[rev-vdW-DF2//r2SCAN+rVV10] SiO2(101) surface (α-cristobalite) bearing 4.9 OH/nm² as single silanols, reaction O-Zr(NMe2)3* + OH → O-Zr(NMe2)2(NMeCH2)* + H2O (hydrogen abstraction by a radical; following O-H* + Zr(NMe2)4 → O-Zr(NMe2)3* + HNMe2; the grafted Zr is bonded to one O and one OH of the surface), 1.63 nm² simulation cell (remark: not checked against measurements; no saddle was found; the starting surface has a lower form): overall energy barrier including desorption (largest rise from any state to a later one) = 0.19 eV